formula; symmetry; system; theory; result
TaGe2; I4/mmm; +1% uniaxial strain along [100]; rev-vdW-DF2; "D(E) averaged from about 0.2 eV below to about 0.2 eV above EF 0.291 states/eV per atom; average electron speed at the Fermi level 7.713 10⁵ m/s; strain energy per atom 0.967 meV atom⁻¹; uniaxial tensile stress (negative in compression) 1.753 GPa"
Mo2Ru; Fm-3m; at 3 GPa; DFT-PBEsol; "D(E) averaged from about 0.2 eV below to about 0.2 eV above EF 1.034 states/eV per atom; average electron speed at the Fermi level 4.632 10⁵ m/s"
HfTiO2; R-3m; at 5 GPa; DFT-PBE; "D(E) averaged from about 0.2 eV below to about 0.2 eV above EF 0.610 states/eV per atom; average electron speed at the Fermi level 4.116 10⁵ m/s"
La3Au intermetallic; P63/mmc, no. 194; -; DFT-PBEsol; D(E) averaged from about 0.2 eV below to about 0.2 eV above EF 1.246 states/eV per atom